Relaxed structures from a DFT study of the gas-phase protolysis TiH3I + H2 → TiH4 + HI

They can include metastable forms and fragments. Learned potentials proposed many of the starting structures.

The products' complex (5 H, 1 I and 1 Ti atoms, singlet), relaxed in ωB97X-D3(BJ):
7
pbc="F F F"
Ti -0.618 0.454 0.067
H -0.851 -0.819 1.174
H -0.886 0.215 -1.608
H -2.081 0.711 0.86
I 1.439 -1.396 0.092
H 0.473 1.728 0.414
H 2.525 -0.893 -1
